Computed values

bare (111)-oriented aluminum surface, ordered monolayer of the alkyne C6H10 (R-C≡CH → RCC* + ½ H2, R = butyl), 4.84 molecules/nm², 1 per cell by rev-vdW-DF2 (remark: not checked against measurements) → work function of the surface without the monolayer 4.30 eV
bare (111)-oriented iridium surface, ordered monolayer of the carboxylic acid C12H22O2 (R-COOH → RCOO* + ½ H2, R = undec-10-enyl), 5.24 molecules/nm², 1 per cell by optB88-vdW on rev-vdW-DF2 geometries (remark: not checked against measurements; noisy by about 0.05 eV) → work function of the surface without the monolayer 5.77 eV